## orthorhombic CoIrGeSi in Pmm2, #25
PBE results
density of states within about 0.2 eV of the Fermi energy: 0.486 states/eV per atom
average Fermi velocity: 3.658 10⁵ m/s
maximum local spin moment: 0.605 Bohr magnetons

## Mo2GaC MAX phase in P6_3/mmc, #194, biaxially strained by +1.5% in the (0001) plane, cell otherwise fixed
WC results
density of states within about 0.2 eV of the Fermi energy: 0.592 states/eV per atom

## rhombohedral Hg2BiBr in R-3m, #166, under 2 GPa pressure
PBE results
density of states within about 0.2 eV of the Fermi energy: 0.463 states/eV per atom
average Fermi velocity: 6.123 10⁵ m/s

## monoclinic HfCoIr2Si4 in Pm, #6, biaxially strained by +3% in the (001) plane, cell otherwise fixed
PBEsol results
density of states within about 0.2 eV of the Fermi energy: 0.354 states/eV per atom
E(ε) − E(0): 32.78 meV/atom
direction-averaged in-plane stress σ_ip (positive for tension): 11.57 GPa

## orthorhombic TiMo2 in Fmmm, #69, uniaxially strained by +1% along [010]
PBEsol results
density of states within about 0.2 eV of the Fermi energy: 1.046 states/eV per atom
average Fermi velocity: 4.573 10⁵ m/s

## tetragonal InAuSb2 in P-4m2, #115, lattice parameters set to InGaSb2 values
PBE results
density of states within about 0.2 eV of the Fermi energy: 0.533 states/eV per atom
average Fermi velocity: 6.264 10⁵ m/s

## trigonal MnVAs2 in P-3m1, #164
LAK results
density of states within about 0.2 eV of the Fermi energy: 0.577 states/eV per atom
average Fermi velocity: 3.258 10⁵ m/s
near-E_F spin polarization: 8.01 %
maximum local spin moment: 3.275 Bohr magnetons

## orthorhombic Pb3Ge5 in C222, #21
LDA results
density of states within about 0.2 eV of the Fermi energy: 0.483 states/eV per atom

## ZrSi in Cmmm, on the lattice of TiSi
rSCAN results
density of states within about 0.2 eV of the Fermi energy: 0.331 states/eV per atom

## hexagonal SnMoSe4 in P-6m2, #187, biaxial ε_∥ = -3%, (0001) plane
LDA results
density of states within about 0.2 eV of the Fermi energy: 0.420 states/eV per atom

## orthorhombic Sn2AsBr in Amm2, #38, under 1.5 GPa pressure
rVV10 results
remark: doubtful
density of states within about 0.2 eV of the Fermi energy: 0.146 states/eV per atom

## ZrSnTe4, sheet
PBE results
density of states within about 0.2 eV of the Fermi energy: 0.343 states/eV per atom

## cubic Fe in Fm-3m, #225
PBEsol results
remark: doubtful
density of states within about 0.2 eV of the Fermi energy: 1.632 states/eV per atom
average Fermi velocity: 3.708 10⁵ m/s
G_VRH: 193.0 GPa
polycrystalline Young's modulus (Hill): 481.7 GPa
second-order elastic constant C11: 471.9 GPa
second-order elastic constant C12: 241.3 GPa
measured: Fe (Im-3m): Young's modulus 210 GPa (welded); Fe (α, Im-3m): shear modulus 80 GPa (298 K)

## WAs in I41md
SCAN results
density of states within about 0.2 eV of the Fermi energy: 0.586 states/eV per atom
average Fermi velocity: 4.285 10⁵ m/s

## Ni2GeSi in Pmc21, +1% biaxial strain in the (010) plane, other dimensions held
r²SCAN results
density of states within about 0.2 eV of the Fermi energy: 0.259 states/eV per atom

## orthorhombic PdSb4 in Ccce, #68
WC results
density of states within about 0.2 eV of the Fermi energy: 0.623 states/eV per atom

## anti-rutile Ti2N, biaxial ε_∥ = +0.5%, (001) plane
PBE results
density of states within about 0.2 eV of the Fermi energy: 0.497 states/eV per atom
E(ε) − E(0): 0.789 meV/atom
direction-averaged in-plane stress σ_ip (positive for tension): 2.160 GPa

## monoclinic MnFeNi2 in C2/m, #12, uniaxially strained by -1% along [100]
PBEsol results
remark: not the ground state
density of states within about 0.2 eV of the Fermi energy: 1.566 states/eV per atom
average Fermi velocity: 2.126 10⁵ m/s
near-E_F spin polarization: 9.66 %
maximum local spin moment: 2.136 Bohr magnetons

## hexagonal ZrBr3 in P6_3/mcm, #193, biaxial ε_∥ = +0.8%, (11-20) plane
PBE+D3(BJ) results
remark: doubtful
density of states within about 0.2 eV of the Fermi energy: 0.409 states/eV per atom

## SrZrTe6, sheet, ε_biax = +1.5% in plane
PBE results
density of states within about 0.2 eV of the Fermi energy: 0.417 states/eV per atom

## Sr2ZrNbO6 in P4/mmm
r²SCAN results
density of states within about 0.2 eV of the Fermi energy: 0.229 states/eV per atom

## rutile NbO2 in P4_2/mnm, #136
BLYP results
density of states within about 0.2 eV of the Fermi energy: 0.567 states/eV per atom

## rhombohedral MgCu2Zn2O5 in R3m, #160
PBE results
density of states within about 0.2 eV of the Fermi energy: 0.632 states/eV per atom

## monoclinic ZrNiGeSi in Pm, #6
r²SCAN results
density of states within about 0.2 eV of the Fermi energy: 0.515 states/eV per atom